Computed values

[r2SCAN+rVV10] non-crystalline SiO₂ with 4.1 surface OH groups per square nanometer, reaction OH* + BuNH2 → C4H10N* + H2O (BuNH2 = butylamine), lateral cell area: 1.45 nm² (remark: one patch of a glass that a learned potential made; the slab has a lower form): d(Si–N) of the new bond in the product = 1.71 Å, d(H–O) of the new bond in the product = 1.00 Å
[PBEsol on HSE06 geometries] GaN, Hᵢ-Nᵢ complex, charge +1, spin 1/2, about C1 symmetry, nucleus: Ga with 4 N at 1.89 to 1.99 Å, 2.73 Å from the atom with the most spin (remark: the isotropic part lacks core polarization): ⁶⁹Ga isotropic hyperfine coupling = 82.0 MHz, ⁶⁹Ga anisotropic hyperfine parameter b (A∥ = a + 2b) = 15.9 MHz
[B2GP-PLYP-D3(BJ)//ωB97X-D3(BJ)] ionizing collision of an electron with a free GeCl₃(NSi₂H₆) molecule producing GeCl₂(NSi₂H₆) + Cl⁺ + 2e (remark: not checked against measurements): minimum energy thermochemically required for the reaction at 0 K = 16.77 eV
[HSE06 on r2SCAN geometries] a-InGaZnO₄ obtained at a quenching rate of 270 K ps⁻¹, O atom (bonded to 2 In and 1 Ga; 2.31 Å from the defect) at interstitial H (charge -1; as a hydroxyl; nearest metals Ga at 2.3 Å, Ga at 2.8 Å, In at 3.3 Å, In at 3.3 Å and In at 3.6 Å) (remark: such values missed their lab check; a learned potential made the glass; metals trap two of the electrons, and in HSE06 such forms are almost never as stable as charge +1; the sign means little, as η is near 1): nuclear quadrupole coupling constant C_Q of ¹⁷O = 4.55 MHz
[transition-state theory on ωB97M-V//r2SCAN+rVV10] Si(001)-(2×1):Cl, reaction SiCl2(g) + Cl* → SiCl3* (insertion in a surface bond) at a surface Si atom, 2.36 nm² slab cell (remark: not checked against measurements): log10 of the number of barrier crossings per second per free site from the gas at 1 Torr, 400 °C = -1.1, log10 of the number of barrier crossings per second per free site from the gas at 1 Torr, 600 °C = -0.6, log10 of the number of barrier crossings per second per free site from the gas at 1 Torr, 800 °C = -0.1, log10 of the number of barrier crossings per second per free site from the gas at 1 Torr, 1000 °C = 0.2, log10[k(400 °C)/s⁻¹], starting from the adsorbed state = 7.5, log10[k(600 °C)/s⁻¹], starting from the adsorbed state = 8.4
[unimolecular rate theory on PBE0-D3(BJ)] gaseous ZrBr4, 10 Pa partial pressure, N₂ buffer gas at 100 Pa (remark: the same calculation in ωB97M-V missed its lab check on main-group rates): upper-limit log10 k_tot (k_tot in s⁻¹), single-step unimolecular dissociation, all channels, 100 °C = -39.3, upper-limit log10 k_tot (k_tot in s⁻¹), single-step unimolecular dissociation, all channels, 200 °C = -27.4, upper-limit log10 k_tot (k_tot in s⁻¹), single-step unimolecular dissociation, all channels, 300 °C = -20.0, upper-limit log10 k_tot (k_tot in s⁻¹), single-step unimolecular dissociation, all channels, 400 °C = -14.9
[RPBE on rev-vdW-DF2 geometries] Nb (single atom) / free-standing pristine 1L 1H-TaS₂ (remark: not checked against measurements): activation energy for penetration of the sheet from the site where it lands = 2.99 eV
[ωB97M-V/SMD//B3LYP-D4] wet chemical oxidation of the In-As bond in InAs (cluster model InCl₂(H₂O)-AsH₂) by aqueous H₂O₂, microsolvated by 3 additional H2O, c(etchant) = 1 mol/L, oxidation in multiple steps (remark: this method missed its lab check; no saddle was found, so a constrained structure stands in for it; includes the metal's uptake of water; the metal may hold too few waters): electronic energy of TS2 (In-As bond cleavage) relative to the separated reactants = -299.9 kJ mol⁻¹
[ωB97M-V//ωB97X-D3(BJ)] the gas-phase dissociation RhCp(C2Me2)(CO)⁺ → RhCp(C2Me2) + CO⁺, C2Me2: 2-butyne (remark: not checked against measurements): energy change on dissociation at 0 K = 8.69 eV
[ωB97M-V//ωB97X-D3(BJ)] pre-reaction complex of the gas-phase protolysis ZnCl₂ + N₂H₄ → Zn(NH₂NH)Cl + HCl, calculated as a singlet (remark: not checked against measurements): enthalpy at 298 K with respect to the infinitely separated reactants = -98.1 kJ mol⁻¹
[optB88-vdW//rev-vdW-DF2] Nb₅N₆ in P6₃/mcm, hexagonal (remark: not checked against measurements): ΔG_f(200 °C) from Nb(s) and N₂(g, 1 bar), harmonic approximation = -1.022 eV per atom, ΔG_f(300 °C) from Nb(s) and N₂(g, 1 bar), harmonic approximation = -0.969 eV per atom, ΔG_f(400 °C) from Nb(s) and N₂(g, 1 bar), harmonic approximation = -0.916 eV per atom
[RPBE ΔSCF on r2SCAN+rVV10 geometries] clean Si-Co-Si trilayer-terminated CoSi₂(111), C atom (bonded to 3 H and C; one of 4 alike) of intact adsorbed Zr(NEtMe)4, adsorbed at an areal density of 0.91/nm² (remark: its lab check passed, but had no case like this): C 1s core-level binding energy (CLBE, Fermi-level reference, aligned to one measured peak) = 285.09 eV
[r2SCAN-D4/SMD//B3LYP-D4 with no outer waters] the aqueous conversion of [HfF3(H2O)5]⁺ (dodecahedral, singlet) to [HfF3(H2O)4]⁺ (capped trigonal prismatic, singlet), balanced by liquid water (remark: not checked against measurements; a structure keeps a stray imaginary mode): Gibbs energy change under standard-state conditions at 25 °C = 3.7 kJ mol⁻¹
[PBE0-D3(BJ)//ωB97X-D3(BJ)] gaseous Si(SiMe3)F2, name: difluoro(trimethylsilyl)silicon (remark: not checked against measurements): first vertical ionization energy = 7.78 eV, vertical electron affinity = 0.81 eV, electron affinity (adiabatic) = 1.42 eV, vertical photodetachment energy of the anion = 1.92 eV
[PBEsol] Cu in Fm3̄m, cubic, Ru impurity on the (100) surface, unreconstructed vicinal (9 1̄ 1) surface, steps along [011], terrace width 11.4 Å, one Ru per 7.6 Å of step length, Ru substituting for a surface-layer Cu atom in the middle of the terrace: vertical distance above the unrelaxed terrace plane = -0.02 Å, d_min(Ru-Cu) = 2.52 Å
[optB88-vdW//r2SCAN+rVV10] amorphous Si₂N₂O surface model with NH₂, OH and NH groups at respective areal densities of 1.7, 3.4 and 3.4 nm⁻², reaction N-H* + SiCl4 → N-SiCl3* + HCl, lateral cell area: 1.18 nm² (remark: r2SCAN+rVV10 missed its lab check on barriers; its edge-sharing tetrahedra may be unusually reactive; one patch of a glass that a learned potential made; the slab has a lower form): activation barrier from the adsorbed state = 0.54 eV, transition-state level, with the zero of energy at the separated reactants = -0.02 eV
[r2SCAN+rVV10//rev-vdW-DF2] CH₃C(CH)NCHCHNC(CH₂)CH₃ on the Al/Ni-terminated (110) surface of NiAl (remark: the same calculation in rev-vdW-DF2 missed its lab check): E_f [CH₄(g)/NH₃(g)/H₂(g) reference] = 9.56 eV
[a collision-limit estimate on ωB97M(2)//PBE0-D3(BJ)] gas-phase reaction AsH2(SMe) → AsH2 + SMe (remark: not checked against measurements): upper limit of log10 k∞ (k∞ in s⁻¹) at 200 °C = -8.9, upper limit of log10 k∞ (k∞ in s⁻¹) at 300 °C = -4.2, upper limit of log10 k∞ (k∞ in s⁻¹) at 400 °C = -1.0
[transition-state theory on r2SCAN+rVV10] amorphous SiBCN containing 8 atomic percent hydrogen (modeled as Si₂₈B₂₄N₅₄C₈H₁₀), reaction B-C + HF → B-F + H-C of one molecule with one B-C bond, single site selected for low E_TS, d(B–C) = 1.59 Å, attacked B bonded to 2 N + 1 C, leaving C to 3 B + 1 Si at θ = 99°, 116°, 126° from this bond (remark: not checked against measurements; the glass is a bond-switching model; this glass's gap and easiest reactions may be those of defects; no tunnelling or back reaction): log₁₀ of the elementary-step rate constant in s⁻¹ once the molecule has reached the bond, at 400 °C = 6.4, decadic logarithm of the rate in s⁻¹, normalised per bond, with the dissolved molecules in equilibrium with 1 bar of gas at 400 °C = 5.6, log₁₀ of the elementary-step rate constant in s⁻¹ once the molecule has reached the bond, at 900 °C = 8.9, decadic logarithm of the rate in s⁻¹, normalised per bond, with the dissolved molecules in equilibrium with 1 bar of gas at 900 °C = 5.8
[r2SCAN molecular dynamics] GaAs in F-43m, recoiling As atom, bonded to 4 Ga, 144-atom cell at 0 K, kicked about 3° off [110], 33° from pointing at a bonded neighbour, on a line that passes 0.2 Å from the As atom 4.0 Å ahead, one trajectory after a recoil of 27.1 eV: potential energy relative to the perfect crystal at 680.54 fs = 15.32 eV, potential energy relative to the perfect crystal at 1018.04 fs = 12.37 eV
[LDA] TiO₂ anatase, film orientation: (100), biaxial strain: -2%, space group: Imma, No. 74 (remark: not checked against measurements): calculated energy gap = 2.06 eV
[LDA] a stack of α-In2Se3-type Ga2Se3 (fourfold side up), α-In2Se3-type Ga2Se3 (fourfold side up) and α-In2Se3-type Ga2Se3 (fourfold side down) (bottom to top) in AcBbA BaCcB CaAbC stacking, sites lettered from the bottom, anions in capitals (remark: not checked against measurements): a (fixed at the monolayer value) = 3.736 Å
[r2SCAN+rVV10] Co(0001) with 4.8 Br per nm² on its terrace, etch step *CoBr + *Br → CoBr2(g) (the Co is an adatom, and takes Br from the terrace), 0.84 nm² cell (remark: not checked against measurements): energy barrier = 0.01 eV
[r2SCAN on r2SCAN+rVV10 geometries] isolated slab with 8 metal-atom layers built from bulk ferroelectric Pca21 HfO₂ in the (011) orientation, bulk P along [001], HF surface density of 3 per 37 Å² on each of the two faces (remark: not checked against measurements; includes the effect of the field from its faces' net charge): slab energy in excess of the bulk crystal and free HF at 0 K, divided by the total area of both surfaces = -0.774 J/m2, E_rel w.r.t. monoclinic P21/c bulk and HF(g) at 0 K = -162.6 meV per cation
[r2SCAN+rVV10] isolated Ta atom on suspended single-layer h-BN containing a hexavacancy whose 6 edge atoms are each passivated by one H, most stable binding configuration (remark: a lower state that displaces an atom of the sheet isn't counted): absolute out-of-plane displacement from the sheet mid-plane = 0.39 Å, atoms-in-molecules (AIM) charge on Ta = 0.83 e, Hirshfeld magnetic moment of Ta = 2.35 μB, net spin magnetization = 3 μB, d_min(Ta–H) = 1.85 Å, d_min(Ta–B) = 2.26 Å
[a collision-limit estimate on CCSD(T)//PBE0-D3(BJ)] the gas-phase reaction ZrCl4(py) → ZrCl4 + pyridine, py: pyridine (remark: not checked against measurements): upper limit of log10 k∞ (k∞ in s⁻¹) at 200 °C = 7.0, upper limit of log10 k∞ (k∞ in s⁻¹) at 300 °C = 8.9, upper limit of log10 k∞ (k∞ in s⁻¹) at 400 °C = 10.2
[r2SCAN+rVV10] isolated V atom on suspended single-layer h-BN containing a hexavacancy whose 6 edge atoms are each passivated by one H (remark: not checked against measurements): activation energy for penetration of the sheet from the site where it lands = 0.58 eV
[r2SCAN on HSE06 geometries] tetragonal SrTiO3 in I4/mcm, vacancy of Ti, charge -1, spin 1/2, about C1 symmetry, nucleus: O with 1 O at 1.32 Å and 2 Sr at 2.49 to 2.50 Å, part of the defect and with the most spin (remark: this charge is never the stable one; the state is in doubt; some of the distortion may be the host's own): ¹⁷O quadrupole coupling constant = 16.0 MHz, Voronoi atomic spin population ρ = 0.497 electrons
[r2SCAN] charge-compensated Al-doped tetragonal ZrO₂ (P42/nmc) with Al on 6.25% of cation sites and vacancies on 1.56% of O sites, zero external stress, random alloy modelled by one Zr₃₀Al₂O₆₃ SQS (remark: not checked against measurements): tr(ε_∞)/3 = 4.94
[LC-ωPBE-D3(BJ)/SMD//B3LYP-D4] the aqueous cleavage of the Si-N bond of Si(OH)2-NH in the ring Si(OH)2NH(SiH2NH)2 (a cluster model of silicon nitride) by HF, 3 further explicit waters, etchant at 1 mol/L, associative path (remark: this method missed its lab check; ωB97M-V's Si-N barriers are far below those from measured etch rates): Gibbs free energy barrier at 25 °C (largest rise from the reactants or any preceding minimum) = 41.4 kJ mol⁻¹, log10 of the pseudo-first-order Eyring rate constant per bond in s⁻¹ at 25 °C and 1 mol/L etchant = 5.5
[PBEsol ΔSCF on HSE06 geometries] amorphous SiO₂ with an amorphous HfO₂ overlayer (model #2), Si atom (bonded to 4 O at 1.60 to 1.62 Å; 4.4 Å into the amorphous SiO2 from the interface) in a stack (remark: atoms' shifts narrowly missed their lab check; one small model of the interface; the frozen core made Si's shifts 12% too large in test molecules): Si 2p XPS peak shift towards higher binding energy from the average position inside the amorphous SiO₂ = -0.20 eV, ΔE_B(Si 2p, initial state) relative to the amorphous SiO₂ interior mean = -0.16 eV, final-state contribution to the Si 2p core-level shift relative to the mean line inside the amorphous SiO₂ = -0.04 eV
[ωB97M-V//ωB97X-D3(BJ)] gaseous WF2Cl, name: chlorodifluorotungsten (remark: a ground state's spin is unsure): E(cation//cation) − E(cation//neutral) = -0.53 eV